First-principles data

[r2SCAN meta-GGA] Sc3HfN4 (Pm-3m): spin polarisation of the current, negative for the minority spin = 0.00 %, lowest plasma frequency of any direction = 5.07 eV, highest plasma frequency of any direction = 5.07 eV, resistivity times mean free path = 17.6 10⁻¹⁶ Ω m², resistivity times mean free path, along the best axis = 17.6 10⁻¹⁶ Ω m², resistivity times mean free path, along the worst axis = 17.6 10⁻¹⁶ Ω m²
[r2SCAN meta-GGA] LiAu2Sn (Fm-3m): spin polarisation of the current, negative for the minority spin = 0.00 %, lowest plasma frequency of any direction = 7.01 eV, highest plasma frequency of any direction = 7.01 eV, resistivity times mean free path = 11.4 10⁻¹⁶ Ω m², resistivity times mean free path, along the best axis = 11.4 10⁻¹⁶ Ω m², resistivity times mean free path, along the worst axis = 11.4 10⁻¹⁶ Ω m²
[r2SCAN meta-GGA] Sr3Ca2Pt4Zn2P6 (P-3m1): spin polarisation of the current, negative for the minority spin = 0.00 %, lowest plasma frequency of any direction = 0.29 eV, highest plasma frequency of any direction = 5.35 eV, resistivity times mean free path = 20.6 10⁻¹⁶ Ω m², resistivity times mean free path, along the best axis = 13.8 10⁻¹⁶ Ω m², root-mean-square Fermi velocity = 6.82 10⁵ m/s
[r2SCAN meta-GGA] Ti5Pb3 (Cmcm): spin polarisation of the current, negative for the minority spin = 0.00 %, lowest plasma frequency of any direction = 1.12 eV, highest plasma frequency of any direction = 2.43 eV, resistivity times mean free path = 35.1 10⁻¹⁶ Ω m², resistivity times mean free path, along the best axis = 18.3 10⁻¹⁶ Ω m², resistivity times mean free path, along the worst axis = 72.6 10⁻¹⁶ Ω m²
[r2SCAN+rVV10] YTe3 (P21/m): spin polarisation of the current, negative for the minority spin = 0.00 %, root-mean-square Fermi velocity = 4.31 10⁵ m/s, lowest plasma frequency of any direction = 0.99 eV, resistivity times mean free path = 32.4 10⁻¹⁶ Ω m², resistivity times mean free path, along the best axis = 13.5 10⁻¹⁶ Ω m², resistivity times mean free path, along the worst axis = 185.8 10⁻¹⁶ Ω m²
[r2SCAN+rVV10] NiAs-type ScTe (P63/mmc): spin polarisation of the current, negative for the minority spin = 0.00 %, root-mean-square Fermi velocity = 3.83 10⁵ m/s, lowest plasma frequency of any direction = 2.76 eV, resistivity times mean free path = 19.1 10⁻¹⁶ Ω m², resistivity times mean free path, along the best axis = 12.4 10⁻¹⁶ Ω m², resistivity times mean free path, along the worst axis = 26.2 10⁻¹⁶ Ω m²
[r2SCAN meta-GGA] DyNiSb2 (P4/nmm): spin polarisation of the current, negative for the minority spin = 0.00 %, lowest plasma frequency of any direction = 2.58 eV, highest plasma frequency of any direction = 4.69 eV, resistivity times mean free path = 16.9 10⁻¹⁶ Ω m², resistivity times mean free path, along the best axis = 13.4 10⁻¹⁶ Ω m², resistivity times mean free path, along the worst axis = 36.2 10⁻¹⁶ Ω m²
[r2SCAN meta-GGA] ThOs2 (P63/mmc): spin polarisation of the current, negative for the minority spin = 0.00 %, lowest plasma frequency of any direction = 1.69 eV, highest plasma frequency of any direction = 1.92 eV, resistivity times mean free path = 32.8 10⁻¹⁶ Ω m², resistivity times mean free path, along the best axis = 28.3 10⁻¹⁶ Ω m², resistivity times mean free path, along the worst axis = 35.5 10⁻¹⁶ Ω m²
[r2SCAN meta-GGA] BaNb3S6 (P-62m): spin polarisation of the current, negative for the minority spin = 0.00 %, lowest plasma frequency of any direction = 0.54 eV, highest plasma frequency of any direction = 2.40 eV, resistivity times mean free path = 42.3 10⁻¹⁶ Ω m², resistivity times mean free path, along the best axis = 29.1 10⁻¹⁶ Ω m², resistivity times mean free path, along the worst axis = 465.6 10⁻¹⁶ Ω m²
[r2SCAN+D4] HfTe (P4/nmm): spin polarisation of the current, negative for the minority spin = 0.00 %, root-mean-square Fermi velocity = 3.43 10⁵ m/s, plasma frequency along a = 2.78 eV, plasma frequency along b = 2.78 eV, plasma frequency along c = 2.09 eV, lowest plasma frequency of any direction = 2.09 eV
[r2SCAN+rVV10] In2ClF2 (I4/mmm): spin polarisation of the current, negative for the minority spin = 0.00 %, root-mean-square Fermi velocity = 3.63 10⁵ m/s, lowest plasma frequency of any direction = 2.12 eV, resistivity times mean free path = 26.9 10⁻¹⁶ Ω m², resistivity times mean free path, along the best axis = 17.5 10⁻¹⁶ Ω m², resistivity times mean free path, along the worst axis = 36.7 10⁻¹⁶ Ω m²
[r2SCAN meta-GGA] Mo2Pt (Cmcm): spin polarisation of the current, negative for the minority spin = 0.00 %, lowest plasma frequency of any direction = 4.19 eV, highest plasma frequency of any direction = 4.90 eV, resistivity times mean free path = 10.4 10⁻¹⁶ Ω m², resistivity times mean free path, along the best axis = 9.0 10⁻¹⁶ Ω m², resistivity times mean free path, along the worst axis = 11.6 10⁻¹⁶ Ω m²
[r2SCAN+rVV10] ThSn2N (P4/nmm): spin polarisation of the current, negative for the minority spin = 0.00 %, root-mean-square Fermi velocity = 4.69 10⁵ m/s, lowest plasma frequency of any direction = 1.63 eV, resistivity times mean free path = 17.9 10⁻¹⁶ Ω m², resistivity times mean free path, along the best axis = 12.9 10⁻¹⁶ Ω m², resistivity times mean free path, along the worst axis = 78.8 10⁻¹⁶ Ω m²
[r2SCAN+rVV10] NiNb8PTe8 (P21212): spin polarisation of the current, negative for the minority spin = 0.00 %, root-mean-square Fermi velocity = 2.50 10⁵ m/s, lowest plasma frequency of any direction = 0.51 eV, resistivity times mean free path = 42.0 10⁻¹⁶ Ω m², resistivity times mean free path, along the best axis = 15.2 10⁻¹⁶ Ω m², resistivity times mean free path, along the worst axis = 392.7 10⁻¹⁶ Ω m²
[r2SCAN+rVV10] PtIn (Pm-3m): spin polarisation of the current, negative for the minority spin = 0.00 %, root-mean-square Fermi velocity = 11.99 10⁵ m/s, lowest plasma frequency of any direction = 8.23 eV, resistivity times mean free path = 8.8 10⁻¹⁶ Ω m², resistivity times mean free path, along the best axis = 8.8 10⁻¹⁶ Ω m², resistivity times mean free path, along the worst axis = 8.8 10⁻¹⁶ Ω m²
[r2SCAN meta-GGA] TaMoN (P4/nmm): spin polarisation of the current, negative for the minority spin = 0.00 %, lowest plasma frequency of any direction = 2.05 eV, highest plasma frequency of any direction = 6.62 eV, resistivity times mean free path = 13.2 10⁻¹⁶ Ω m², resistivity times mean free path, along the best axis = 9.3 10⁻¹⁶ Ω m², resistivity times mean free path, along the worst axis = 80.8 10⁻¹⁶ Ω m²
[r2SCAN+rVV10] PdTe4 (Pmna): spin polarisation of the current, negative for the minority spin = 0.00 %, root-mean-square Fermi velocity = 5.14 10⁵ m/s, lowest plasma frequency of any direction = 2.36 eV, resistivity times mean free path = 29.8 10⁻¹⁶ Ω m², resistivity times mean free path, along the best axis = 24.3 10⁻¹⁶ Ω m², resistivity times mean free path, along the worst axis = 49.5 10⁻¹⁶ Ω m²
[r2SCAN meta-GGA] IrSi2 (Fm-3m): spin polarisation of the current, negative for the minority spin = 0.00 %, lowest plasma frequency of any direction = 6.54 eV, highest plasma frequency of any direction = 6.54 eV, resistivity times mean free path = 10.6 10⁻¹⁶ Ω m², resistivity times mean free path, along the best axis = 10.6 10⁻¹⁶ Ω m², resistivity times mean free path, along the worst axis = 10.6 10⁻¹⁶ Ω m²
[r2SCAN+rVV10] TaOF2 (P4/mmm): spin polarisation of the current, negative for the minority spin = 0.00 %, root-mean-square Fermi velocity = 4.40 10⁵ m/s, lowest plasma frequency of any direction = 2.33 eV, resistivity times mean free path = 23.0 10⁻¹⁶ Ω m², resistivity times mean free path, along the best axis = 14.7 10⁻¹⁶ Ω m², resistivity times mean free path, along the worst axis = 32.3 10⁻¹⁶ Ω m²
[r2SCAN+D4] Pt2Te (Cmcm): spin polarisation of the current, negative for the minority spin = 0.00 %, root-mean-square Fermi velocity = 4.02 10⁵ m/s, plasma frequency along a = 3.65 eV, plasma frequency along b = 2.78 eV, plasma frequency along c = 4.16 eV, lowest plasma frequency of any direction = 2.78 eV
[r2SCAN meta-GGA] Pt2Ga2Al (P-3m1): spin polarisation of the current, negative for the minority spin = 0.00 %, lowest plasma frequency of any direction = 4.72 eV, highest plasma frequency of any direction = 5.98 eV, resistivity times mean free path = 16.6 10⁻¹⁶ Ω m², resistivity times mean free path, along the best axis = 14.5 10⁻¹⁶ Ω m², resistivity times mean free path, along the worst axis = 23.4 10⁻¹⁶ Ω m²
[r2SCAN meta-GGA] Na3SrTa4O12 (Im-3): spin polarisation of the current, negative for the minority spin = 0.00 %, lowest plasma frequency of any direction = 2.92 eV, highest plasma frequency of any direction = 2.92 eV, resistivity times mean free path = 29.9 10⁻¹⁶ Ω m², resistivity times mean free path, along the best axis = 29.9 10⁻¹⁶ Ω m², resistivity times mean free path, along the worst axis = 29.9 10⁻¹⁶ Ω m²
[r2SCAN meta-GGA] TiNbS3 (P3m1): spin polarisation of the current, negative for the minority spin = 0.00 %, lowest plasma frequency of any direction = 0.59 eV, highest plasma frequency of any direction = 1.72 eV, resistivity times mean free path = 64.2 10⁻¹⁶ Ω m², resistivity times mean free path, along the best axis = 45.3 10⁻¹⁶ Ω m², resistivity times mean free path, along the worst axis = 386.8 10⁻¹⁶ Ω m²
[r2SCAN meta-GGA] perovskite LiNiH3: spin polarisation of the current, negative for the minority spin = 0.00 %, lowest plasma frequency of any direction = 6.30 eV, highest plasma frequency of any direction = 6.30 eV, resistivity times mean free path = 10.7 10⁻¹⁶ Ω m², resistivity times mean free path, along the best axis = 10.7 10⁻¹⁶ Ω m², resistivity times mean free path, along the worst axis = 10.7 10⁻¹⁶ Ω m²